When niobium cobalt silicide (Nb2Co4Si3) (P-3m1) (on the lattice of Nb2Co4Al3) is calculated with BEEF-vdW, the density of electronic states g(E) within roughly 0.2 eV on either side of the Fermi level is 0.674 states/eV per atom, the spin polarization near the Fermi level is -32.43 % and the largest local spin magnetic moment μ_spin is 1.134 Bohr magnetons. When Mo4Ir2PtAg (Pmm2) is calculated with DFT-PBEsol, the density of electronic states g(E) within roughly 0.2 eV on either side of the Fermi level is 0.570 states/eV per atom. We ran DFT-r2SCAN on ordered Rb0.5K0.5O3 (C2/m) and found that its density of electronic states g(E) within roughly 0.2 eV on either side of the Fermi level is 1.561 states/eV per atom. We ran DFT-r2SCAN on ordered Hf0.5Zr0.5CoZn (Amm2) (+4.5% shear strain between [010] and [100]) and found that its density of electronic states g(E) within roughly 0.2 eV on either side of the Fermi level is 0.524 states/eV per atom, its strain energy is 10.52 meV atom⁻¹ and its tangential stress is 5.033 GPa. We ran DFT-r2SCAN on the Ni-Ir-Pt compound Ni6IrPt (P4/mmm) (on the lattice of Rh6IrPt) and found that its density of electronic states g(E) within roughly 0.2 eV on either side of the Fermi level is 1.225 states/eV per atom, its spin polarization near the Fermi level is -72.53 % and its largest local spin magnetic moment μ_spin is 1.050 Bohr magnetons. We ran DFT-r2SCAN on lead tin zinc telluride (Pb2SnZnTe4) (C2/m) and found that its density of electronic states g(E) within roughly 0.2 eV on either side of the Fermi level is 0.080 states/eV per atom. We ran WC on the Lu-Pt-Al compound LuPt2Al2 (P4/nmm) (remark: doubtful) and found that its density of electronic states g(E) within roughly 0.2 eV on either side of the Fermi level is 0.448 states/eV per atom. We ran vdW-DF-cx on Ti2Co3Al2 (R3m) (remark: doubtful) and found that its density of electronic states g(E) within roughly 0.2 eV on either side of the Fermi level is 1.139 states/eV per atom, its spin polarization near the Fermi level is -12.17 % and its largest local spin magnetic moment μ_spin is 0.837 Bohr magnetons. When Ge2TeSe6 (C2/m) (+1.6% biaxial strain in the (010) plane) is calculated with DFT-HSE06, the density of electronic states g(E) within roughly 0.2 eV on either side of the Fermi level is 0.065 states/eV per atom. We ran DFT-PBEsol on Ti5Cd2 (C2/m) (on the lattice of Ti5In2) and found that its density of electronic states g(E) within roughly 0.2 eV on either side of the Fermi level is 1.358 states/eV per atom. When MgMn4S3Se2 (R3m) is calculated with DFT-PBEsol (remark: not the ground state), the density of electronic states g(E) within roughly 0.2 eV on either side of the Fermi level is 0.376 states/eV per atom, the spin polarization near the Fermi level is -55.45 %, the Voigt–Reuss–Hill shear modulus is 14.08 GPa, the Hill-averaged Young's modulus is 38.37 GPa, the stiffness matrix element C11 is 70.00 GPa and the stiffness matrix element C12 is 37.09 GPa. We ran DFT-PBEsol on Ni2Cu (P-3m1) (-0.75% biaxial strain in the (0001) plane) and found that its density of electronic states g(E) within roughly 0.2 eV on either side of the Fermi level is 1.326 states/eV per atom, its mean Fermi velocity ⟨vF⟩ is 2.513 10⁵ m/s, its spin polarization near the Fermi level is -67.16 %, its largest local spin magnetic moment μ_spin is 0.446 Bohr magnetons, its MCA energy (positive for easy-axis anisotropy) is -0.069 meV atom⁻¹ and its magneto-crystalline anisotropy energy (MAE) per volume (positive values favour an easy axis) is -1.042 MJ/m³.